First-principles data

When tetragonal SnGe2SiS8 (P-4, no. 81) is calculated with PBEsol, the shear modulus (VRH average) is 13.23 GPa, the Hill-averaged Young's modulus is 32.58 GPa, the C11 is 38.09 GPa, the C12 is -0.73 GPa and the C13 is 21.58 GPa.
We ran PET-OMat-S (machine-learned potential) on monoclinic RbKS5 (Cm, no. 8) and found that its shear modulus (VRH average) is 3.00 GPa, its Hill-averaged Young's modulus is 7.87 GPa, its νH is 0.309, its longitudinal wave speed cL in a polycrystal is 2.340 km s⁻¹, its polycrystalline transverse sound velocity is 1.229 km s⁻¹ and its θD from elastic constants is 126.3 K.
When trigonal GaAlBAs3 (P3m1, no. 156) is calculated with SevenNet-0 (machine-learned potential), the shear modulus (VRH average) is 32.49 GPa, the Hill-averaged Young's modulus is 84.71 GPa, the C11 is 108.4 GPa, the C12 is 47.85 GPa, the C13 is 45.69 GPa and the C33 is 159.9 GPa.
We ran PBEsol on tetragonal NaHg2GaTe4 (I-42m, no. 121) and found that its shear modulus (VRH average) is 7.24 GPa, its Hill-averaged Young's modulus is 20.24 GPa, its C11 is 45.05 GPa, its C12 is 30.74 GPa, its C13 is 28.83 GPa and its C33 is 35.45 GPa.
We ran PET-OMat-S (machine-learned potential) on orthorhombic Mg3Pt2Cu (Cmmm, no. 65) and found that its shear modulus (VRH average) is 24.70 GPa, its Hill-averaged Young's modulus is 68.41 GPa, its νH is 0.385, its longitudinal wave speed cL in a polycrystal is 3.786 km s⁻¹, its polycrystalline transverse sound velocity is 1.638 km s⁻¹ and its θD from elastic constants is 219.4 K.
We ran SevenNet-0 (machine-learned potential) on orthorhombic Y2NiP (Amm2, no. 38) and found that its shear modulus (VRH average) is 26.20 GPa, its Hill-averaged Young's modulus is 71.06 GPa, its νH is 0.356, its longitudinal wave speed cL in a polycrystal is 4.636 km s⁻¹, its polycrystalline transverse sound velocity is 2.192 km s⁻¹ and its θD from elastic constants is 268.9 K.
When orthorhombic Cu2SnS2Se (Imm2, no. 44) is calculated with PET-OMAD-S (machine-learned potential), the shear modulus (VRH average) is 23.87 GPa, the Hill-averaged Young's modulus is 64.28 GPa, the νH is 0.347, the longitudinal wave speed cL in a polycrystal is 4.401 km s⁻¹, the polycrystalline transverse sound velocity is 2.132 km s⁻¹ and the θD from elastic constants is 260.6 K.
We ran PBEsol on monoclinic Ag2ZnSiS2Te2 (C2, no. 5) and found that its shear modulus (VRH average) is 17.69 GPa, its Hill-averaged Young's modulus is 48.00 GPa, its νH is 0.356, its longitudinal wave speed cL in a polycrystal is 3.823 km s⁻¹ and its polycrystalline transverse sound velocity is 1.805 km s⁻¹.